Calculated properties

| compound | space group | functional | remark | formation energy from the elements [eV/atom] | experimental value |
|---|---|---|---|---|---|
| AgHg2BSe2S2 | Pmn2_1 | HSE06 | - | -0.27 | - |
| Ag2CuSiTe4 | I-42m | r2SCAN | - | -0.09 | - |
| Y5Ta2O12 | C2/m | r2SCAN | - | -3.64 | - |
| Zn2GeO4 | Imma | HSE06 | - | -1.59 | - |
| Mo2NiGa | F-43m | LDA | - | 0.08 | - |
| HfSn3SSe7 | P3m1 | r²SCAN+D3(BJ) | - | -0.73 | - |
| Ti2MoAl5 | Pmm2 | rev-vdW-DF2 | - | -0.33 | - |
| KAlS2 | Ama2 | WC | - | -1.28 | - |
| ordered In0.5Ga0.5As | Pmm2 | PBEsol+D3(BJ) | doubtful: it includes the strain energy of another functional's geometry | 0.02 | - |
| Cd2ScZn | F-43m | HSE06 | doubtful: it includes the strain energy of another functional's geometry | -0.22 | - |
| Mo3RuCN3 | Pm | PBEsol | - | -0.26 | - |
| La2Se3 | Fddd | SOGGA11 | - | -2.04 | La2Se3 (I-43d): formation enthalpy -933.5 kJ/mol, or -1.935 eV/atom |
| AgHg2Ga | R3m | r²SCAN+SOC | - | 0.07 | - |
| Al2SeSTe | Cc | vdW-DF3-opt1 | - | -0.85 | - |
| ordered Zr0.5Ti1.5Ge | I4mm | r2SCAN | - | -0.70 | - |
| YZr2Rh2Pt | I4/mmm | HSE06 | - | -1.05 | - |